Calculated properties

Formula; Symmetry; Case; Functional; ΔE_sub [eV]
scheelite-type scandium vanadate; I41/a, no. 88; Sb_{Sc}, 1 in every 4 substituted; HSE; 7.1
MoSn2; I4/mcm, no. 140; Cd_{Sn}, 1 in every 16 substituted; DFT-LDA; 0.9
Al6Ru; Cmcm, no. 63; Fe_{Ru}, 1 in every 4 substituted; r²SCAN; 1.6
B3Ga2P5; Imm2, no. 44; S_{P} (next to 1 B), 1 in every 15 substituted; HSE; 0.7